{"compound": "AgAl intermetallic", "space_group": "Pmmn", "system": "-1.2% biaxial strain in the (010) plane", "method": "PET-MAD-S 1.6 (machine-learned potential)", "remark": "without LO-TO splitting", "highest zone-center phonon [cm⁻¹]": 275}
{"compound": "ZrAl2 intermetallic", "space_group": "Fd-3m", "method": "PET-OMat-S (machine-learned potential)", "remark": "without LO-TO splitting", "highest zone-center phonon [cm⁻¹]": 473}